Computed values

| formula | space group | system | functional | remark | result |
|---|---|---|---|---|---|
| ZnCd7S4Se3Te | Pm | - | Stillinger-Weber (force field) | - | Hill shear modulus 34.48 GPa; Young's modulus (Voigt–Reuss–Hill average) 86.46 GPa; ω_max(Γ) of the simulation cell 407.8 cm⁻¹; E_mix (ref. Cd8S4Se3Te and Zn8S4Se3Te, both Pm) -5.930 meV/atom |
| Sc2AlInN4 | Pmm2, orthorhombic | - | r2SCAN+rVV10 | doubtful: it includes the strain energy of another functional's geometry | E_mix (ref. ScInN2 and ScAlN2, both Pmmn) 70.73 meV/atom |
| Ca2PI(11-20) | R-3m, rhombohedral | 8.6 Å thick film | DFT (LDA) | - | conduction band minimum below the vacuum level 2.72 eV |
| InLiO | P4/mmm, tetragonal | F_O, substituted fraction x = 1/8 | DFT-PBEsol | - | density of states N(E) averaged over approximately E_F ± 0.4 eV 0.137 states/eV per atom |
| GeSe | - | nanosheet | DFT-r2SCAN | - | ionization potential 4.17 eV |
| chalcopyrite AgInSe2 | I-42d | (110) surface, 13.1 Å film | MS2 | - | ionization potential 5.71 eV |
| LaB4C2 | Amm2, orthorhombic | - | DFT-r2SCAN | doubtful | density of states N(E) averaged over approximately E_F ± 0.4 eV 0.198 states/eV per atom |
| Zn3STe2 | Cm | (010) surface, 6.3 Å film | DFT-PBE | - | calculated bandgap energy 1.60 eV |
| Cd2PbHg3S3Se3 | P31m, trigonal | - | PET-OMat-S (machine-learned potential) | - | compression modulus 43 GPa |
| KCu3S2(100) | C2/m, monoclinic | 13.2 Å thick film | BLYP | - | conduction band minimum below the vacuum level 2.57 eV |
| ScMn2AlC | P4/mmm | - | DFT-r2SCAN | - | density 4.303 g/cm³; mean nearest-neighbor separation 2.259 Å; average distance d_avg from Mn to the 2 nearest atoms 2.060 Å; average distance d_avg from Sc to the 2 nearest atoms 2.204 Å |
| CdSnAs2(11-20) | R-3m, rhombohedral | 4.0 Å thick film | DFT (LDA) | doubtful: it includes the strain energy of another functional's geometry | γ_surf 0.47 J m-2 |
| Ag2CuSn | Pmn2_1, orthorhombic | - | PET-OMat-S (machine-learned potential) | - | E_form 0.04 eV per atom |
| W2Se3Te | P2_1/m, monoclinic | - | PBE+D3(BJ) | - | E_form -0.43 eV per atom |
| RbKBrI | R3m | - | DFT-HSE06 | - | calculated widest DOS gap near the Fermi level E_F 5.115 eV; calculated highest occupied to lowest unoccupied eigenvalue gap 5.115 eV |
| Hg2Zn2S3Se | P3m1 | (11-20) surface, 10.2 Å film | DFT-PBE | - | mean nearest-neighbor separation 2.402 Å; film thickness (nucleus to nucleus) 8.825 Å; shortest nearest-neighbor distance 2.277 Å |